* Y₂MnGa₃ (P6₃/mmc, no. 194), (10-10) surface plane, slab thickness = 4.8 Å: PBEsol+DMFT max. long-lived d moment (PM state) 3.379 μ_B, max. d-shell μ_inst 3.560 μ_B
* RhIn₂ (Fm-3m, no. 225): PBEsol+DMFT max. long-lived d moment (PM state) 0.036 μ_B, max. d-shell μ_inst 1.109 μ_B, ratio of the quasiparticle effective mass to the band mass 1.056